First-principles data

scalar-relativistic MP2 predicts that an isolated neutral Ir–Pb atom pair (lowest state found, impact parameter b = 0, vs. Ecm) (remark: not checked against measurements) has a distance of closest approach (at 300 eV) of 1.051 Å.
scalar-relativistic ωB97M-V gives an isolated neutral Si–P atom pair (lowest state found, impact parameter b = 0, vs. Ecm) (remark: not checked against measurements) a distance of closest approach (at 1000 eV) of 0.4055 Å and a distance of closest approach (at 3000 eV) of 0.2448 Å.
scalar-relativistic Hartree-Fock gives an isolated neutral Ti–Pt atom pair (lowest state found, impact parameter b = 0, vs. Ecm) (remark: not checked against measurements) a distance of closest approach (at 300 eV) of 0.857 Å, a distance of closest approach (at 1000 eV) of 0.637 Å and a distance of closest approach (at 3000 eV) of 0.4548 Å.
scalar-relativistic CCSD(T) predicts that an isolated neutral Cd–In atom pair (lowest state found, impact parameter b = 0, vs. Ecm) (remark: not checked against measurements) has a distance of closest approach (at 1 eV) of 2.297 Å, a distance of closest approach (at 3 eV) of 2.071 Å, a distance of closest approach (at 10 eV) of 1.787 Å, a distance of closest approach (at 30 eV) of 1.521 Å, a distance of closest approach (at 100 eV) of 1.238 Å and a distance of closest approach (at 300 eV) of 0.977 Å.